DFT results

Within DFT-PBEsol, the bcc Mo Σ17(530)/[001] symmetric tilt GB with Al solute atoms (1.15 solute atoms per nm²) (remark: the same calculation in r2SCAN missed its lab check) is found to have a lowest segregation energy E_seg,min with respect to the most stable solute site in bulk Mo (negative if bound) of -0.11 eV.

W diffusion along the coincidence interface of Mo(001) with TiN(001) (matched at 8:9 surface cells, rotated by 45°, TiN strained by -0.7% and -0.7%) was studied in DFT-PBEsol (remark: the same calculation in r2SCAN missed its lab check; an idealized interface), where its segregation energy referenced to the solute's lowest-energy site in bulk Mo (negative values favor segregation) equals 0.16 eV.

Within RPBE, H diffusion along the coincidence interface of Mo(110) with bcc Ta(110) (matched at 9:8 surface cells, rotated by 19.5°, Ta strained by 1.1% and 1.1%) (remark: the same calculation in r2SCAN missed its lab check; an idealized interface; the defect probably lies lower away from the interface; an atom of the conductor has entered the other material) is found to have a segregation energy referenced to the solute's lowest-energy site in bulk Mo (negative values favor segregation) of -0.37 eV.